Computed values

Q: What does M11-L give for rock-salt CaO (space group Fm-3m) (+0.8% uniaxial strain along [110])?
A: The theoretical E_g (direct) is 4.628 eV.
As measured, unstrained CaO (NaCl type, Fm-3m) has a smallest direct gap of 6.88 eV (single crystal, 2 K, direct gap at X point).

Task: estimate the r²SCAN result for InPt3 (space group Cmmm).
Answer: E_f -0.35 eV atom⁻¹

Q: What does AM05 give for CuPdSr2 (space group R3m) (-1% (11-20) biaxial strain)?
A: The theoretical E_gap is 0.00 eV.

Task: estimate the PET-MAD-S 1.6 (machine-learned potential) result for Ca2Cs2PAs (space group P4mm).
Answer: volume per atom 35.9 Å³ per atom

Task: estimate the GGA-PBEsol result for Rb2PbSe2O8 (space group R-3m).
Answer: lowest zone-center optical phonon frequency (negative if imaginary) -35.14 cm^-1, average high-frequency dielectric constant 3.313, directionally averaged long-wavelength refractive index 1.820 and n_e − n_o -0.108

Task: estimate the GGA-PBEsol result for Ni6TiSi4 (space group P-6m2).
Answer: volume per atom 11.7 Å³ per atom

Task: estimate the LDA result for HfCs2Cl2I4 (space group C2/m).
Answer: volume per atom 35.2 Å³ per atom

Q: What does HSE give for PdPtMn2 (space group P4/mmm) (remark: not the ground state)?
A: The lowest zone-center optical phonon frequency (negative if imaginary) is 114.0 cm^-1.